With PBE0-D3(BJ), we obtain for gaseous Pb(OtBu)2 a shortest centre–ligand Pb–O bond length of 2.067 angstrom, a longest Pb–O distance from central atom to ligand of 2.103 angstrom, an IAO net atomic charge on the central lead atom of 0.94 e and a QTAIM charge on the central Pb of 1.24 e. Calculations on gaseous Pb(OiPr)2 with PBE0-D3(BJ) yield a shortest centre–ligand Pb–O bond length of 2.067 angstrom, a longest Pb–O distance from central atom to ligand of 2.090 angstrom, an IAO net atomic charge on the central lead atom of 0.96 e and a QTAIM charge on the central Pb of 1.23 e.